1. MnCo (Pm-3m): PBEsol+DMFT largest screened d-shell local moment in the paramagnetic phase 3.129 μB, instantaneous d-shell moment (maximum over sites) 3.386 μB
2. C<sub>3</sub>H<sub>12</sub>InN (R3m), at a pressure of 3 GPa: rVV10 (remark: doubtful) hole conductivity effective mass (directional harmonic mean) 1.202 mₑ
3. CdB2O4 (I4/m), -2.4% uniaxial strain along [001]: MACE-MPA-0 (machine-learned potential) strain energy 5.657 meV atom⁻¹, uniaxial stress (+ tensile, − compressive) -6.888 GPa
4. Li<sub>2</sub>HCl (R-3m): GGA-PBEsol CBM effective mass 0.45 mₑ
5. HfPtSe<sub>4</sub> (C2/m): GAM calculated bandgap energy 0.00 eV
6. Sr<sub>4</sub>ZnCdSn<sub>4</sub>O<sub>2</sub>S<sub>12</sub> (P-4): MACE-MPA-0 (machine-learned potential) V/N 26.0 Å^3/atom
7. InAsS<sub>3</sub>Se (P1), cell parameters taken from InPS<sub>3</sub>Se: PET-OMat-S (machine-learned potential) G<sub>Hill</sub> 6.96 GPa, modulus of elasticity (Hill average) 18.23 GPa, Hill-averaged Poisson ratio 0.310, longitudinal wave velocity of the polycrystalline aggregate 2.617 km s⁻¹, speed of sound (shear waves, polycrystal) 1.374 km s⁻¹, θ<sub>D</sub>^el 151.8 K
8. Cd<sub>2</sub>TaN<sub>3</sub> (C2/m), +1.6% [100] uniaxial strain: M05 calculated minimum direct band gap 2.973 eV
9. SiH<sub>2</sub>Br<sub>2</sub> (C2/c), at a pressure of 2 GPa: r2SCAN+D3(BJ) (remark: doubtful) hole conductivity effective mass (directional harmonic mean) 1.758 mₑ
10. Sn<sub>2</sub>GeS<sub>6</sub> (R-3): r²SCAN calculated minimum direct band gap 1.610 eV
11. V<sub>2</sub>PdAuS<sub>4</sub> (P312), -0.5% [0001] uniaxial strain: r²SCAN calculated bandgap energy 0.00 eV
12. Ti3Ni4Ge4 (Immm), -1% biaxial strain in the (001) plane: GGA-PBEsol density of states within about 0.4 eV of the Fermi energy 0.596 states/eV per atom, strain energy 3.465 meV atom⁻¹, ⟨σ<sub>∥</sub>⟩ (tension positive) -3.459 GPa
13. Ta<sub>6</sub>FeC<sub>3</sub>S<sub>6</sub> (C2/m): DFT-LDA (remark: doubtful: it includes the strain energy of another functional's geometry) E<sub>form</sub> -1.04 eV/atom
14. PbGe<sub>3</sub>Te<sub>4</sub> (R3m): r²SCAN calculated bandgap energy 0.73 eV
15. Ba<sub>2</sub>ZnSeO<sub>6</sub> (R-3m): mBJ (remark: doubtful) hole conductivity effective mass (directional harmonic mean) 2.529 mₑ
16. Ir3PdNi4 (Pmm2), on the lattice of Co3PdNi4: GGA-PBEsol density of states within about 0.2 eV of the Fermi energy 1.248 states/eV per atom
17. C<sub>17</sub>H<sub>22</sub>B<sub>10</sub> (P-1): r2SCAN+D3(BJ) (remark: doubtful: the cell isn't fully relaxed) wavenumber of the lowest-lying optical phonon at the Brillouin zone centre (negative if imaginary) 40.70 1/cm
18. Ag<sub>2</sub>TeCl<sub>6</sub> (R-3), +1% biaxial strain parallel to (11-20), zero out-of-plane strain: LC-ωPBE calculated bandgap energy 8.07 eV
19. Ag<sub>2</sub>CuPS<sub>4</sub> (Ama2): MACE-MPA-0 (machine-learned potential) V/N 20.5 Å^3/atom
20. ordered Sn<sub>0.5</sub>Ge<sub>0.4375</sub>Si<sub>0.0625</sub> (P3m1), (11-20) in-plane biaxial strain of +0.5%: r²SCAN density of states within about 0.4 eV of the Fermi energy 0.117 states/eV per atom, strain energy 0.421 meV atom⁻¹, ⟨σ<sub>∥</sub>⟩ (tension positive) 0.564 GPa
21. Ru<sub>3</sub>Al<sub>2</sub>Co<sub>7</sub> (P3m1): PET-OMat-S (machine-learned potential) wavenumber of the lowest-lying optical phonon at the Brillouin zone centre (negative if imaginary) 41.14 1/cm
22. MgIn<sub>7</sub>La<sub>4</sub>Pt<sub>2</sub>Li<sub>2</sub> (P1): PET-OMAD-S (machine-learned potential) V/N 23.2 Å^3/atom
23. LiCaFeO<sub>3</sub> (C2): DFT-LDA magnetization M 0.00 μ_B/atom
24. PbHg<sub>2</sub>SeTe<sub>2</sub> (P3m1), at a pressure of 2 GPa: vdW-DF3-opt2 V/N 35.1 Å^3/atom
25. BaTeSe<sub>2</sub> (P4mm): PET-OMat-S (machine-learned potential) E<sub>form</sub> -1.04 eV/atom
26. B<sub>4</sub>P<sub>3</sub>As (I-42m), -2% [001] uniaxial strain: GGA-PBEsol mean transverse strain ε<sub>trans</sub> 0.417 %
27. Pd2Ge (P4/nmm), +1.2% biaxial strain in the (001) plane: GGA-PBEsol density of states within about 0.2 eV of the Fermi energy 0.193 states/eV per atom, strain energy 3.222 meV atom⁻¹, ⟨σ<sub>∥</sub>⟩ (tension positive) 2.835 GPa
28. Hf<sub>3</sub>GeN<sub>2</sub> (P6<sub>3</sub>/mmc): HSE (remark: doubtful: it includes the strain energy of another functional's geometry) E<sub>form</sub> -1.43 eV/atom
29. HfMo<sub>3</sub>N<sub>4</sub> (C2/m), -2% [001] uniaxial strain: r²SCAN V/N 10.4 Å^3/atom
30. MgTaBi (P4/nmm): PET-OMat-S (machine-learned potential) (remark: doubtful: the cell is unstable against strain in DFT) bulk modulus 72 GPa
31. Mn2PtAl3 (Pmmm), spins 90° spiral: GGA-PBEsol a-axis lattice constant 3.233 Å, b-axis length 2.823 Å, lattice constant c 8.535 Å, crystal density 8.228 g/cm3, ⟨d<sub>NN</sub>⟩ 2.557 Å
32. Ag<sub>8</sub>Fe (I4/mmm): r²SCAN (remark: not the ground state) highest spin magnetic moment among all atomic sites 3.233 μB